Calculated properties

With HISS, we obtain for interstitial H in loosely packed, low-density amorphous InGaZnO$_4$ (4.75 g/cm³) (mean over sites, Fermi level at the conduction band minimum, against ½H$_2$) (remark: a learned potential made the glass; not checked against measurements) an E^f (q = +1) of -0.21 eV and a formation energy E$_f$ of the -1 charge state (-1 state restricted to the hydride) of 0.39 eV.
Calculations on CHCC/Ir(211) with optB88-vdW//rev-vdW-DF2 (remark: the same calculation in rev-vdW-DF2 missed its lab check) yield a formation energy with CH$_4$(g) and H$_2$(g) as reference states of 3.62 eV.